- surface-hydroxylated anatase TiO2(001) (4.7 OH_t/nm²), Ti atom (in Cl2HOTi; bonded to O and 2 Cl, and to 2 O of the surface) of the adsorbed product of the step O-TiCl3* + H2O → O-TiCl2(OH)* + HCl (earlier: TiCl4 binds at O-H and loses Cl as HCl), adsorbed at an areal density of 0.78/nm²: r2SCAN ΔSCF on r2SCAN+rVV10 geometries (remark: its lab check passed, but had no case like this; the real surface's full reconstruction is left out; the product may have lower forms; less sure for a transition metal in a compound) Ti 2p3/2 binding energy shift relative to the substrate peak -0.16 eV, Ti 2p3/2 core-level shift excluding final-state screening, relative to the same line of the substrate -0.48 eV, Ti 2p3/2 core-level shift from the substrate line (final-state part only) 0.32 eV